Calculated properties

* ScNi2RhB (space group P4/mmm): DFT-r2SCAN elastic constant (C44) 16.0 GPa
* Ba4SrIr (space group C2/c), 193Ir Mössbauer spectroscopy: DFT-r2SCAN isomer shift against Ir metal (Ir) 3.06 mm/s, quadrupole splitting (Ir) 1.24 mm/s, field gradient Vzz (Ir) 7.55 ×10²¹ V/m², field gradient's asymmetry (Ir) 0.64
* CeZnSi (space group P-6m2): DFT-r2SCAN states at the Fermi level per eV per atom of its element (Ce 5d) 1.19, states at the Fermi level per eV per atom of its element (Ce 4f) 0.89, states at the Fermi level per eV per atom of its element (Zn 3d) 0.016, states at the Fermi level per eV per atom of its element (Si 3p) 0.13
* LiTlS (space group P4/nmm), N_S: r2SCAN+rVV10 with HSE06 band edges zero phonon line (electron capture at charge 0) 0.83 eV, relaxation energy (electron capture at charge 0) 0.43 eV, mean phonon energy (electron capture at charge 0) 35 meV, lower bound on the Huang Rhys factor (electron capture at charge 0) 12.1, classical barrier to nonradiative capture (electron capture at charge 0) 0.09 eV, emission peak if radiative (electron capture at charge 0) 0.40 eV
* Pnma LaInO3(110) on P3121 GeO2(10-10): r2SCAN+rVV10 with HSE06 band edges valence offset (film less substrate) 1.38 eV, conduction offset (film less substrate) 0.30 eV
* Al4B6O15 (space group R3), B_i: DD-RSH-CAM (remark: further charges may be stable) transition level above valence band (+1/0) 5.58 eV, transition level below conduction band (+1/0) 4.85 eV
* 51R-SiC (space group R3m): DFT-r2SCAN refractive indices for light polarised (across c) 2.561, refractive indices for light polarised (along c) 2.609; vs experiment: SiC (6H, P63mc): refractive index 2.6669 (at 671 nm, along c); SiC (hexagonal, P63mc): refractive index 2.647 (single crystal, at 590 nm, in the basal plane)
* AgAsO2 (space group C2): DFT-r2SCAN rms displacement along one axis at 0 K (Ag) 0.049 Å, rms displacement along one axis at 0 K (As) 0.041 Å, rms displacement along one axis at 0 K (O) 0.064 Å
* Sc2AgS (space group Cmcm): DFT-r2SCAN universal anisotropy index 1.1
* Ba6NiRh (space group R-3): DFT-r2SCAN field gradient Vzz (Ba) -5.96 ×10²¹ V/m², field gradient's asymmetry (Ba) 0.40, quadrupole coupling size (Ba) 34.0 MHz, highest NQR line (Ba) 17.4 MHz, field gradient Vzz (Ni) -0.39 ×10²¹ V/m², field gradient's asymmetry (Ni) 0.00
* LiVP2O7 (space group P2_1): r2SCAN+U rms displacement at 298 K (P, a) 0.067 Å, rms displacement at 298 K (P, b) 0.070 Å, rms displacement at 298 K (P, c) 0.068 Å, rms displacement at 298 K (O, a) 0.093 Å, rms displacement at 298 K (O, b) 0.088 Å, rms displacement at 298 K (O, c) 0.095 Å
* HgCd3S4 (space group Pmn2_1): r2SCAN + spin-orbit coupling undoped Seebeck coefficient with scattering by density of states (600 K) -963 μV/K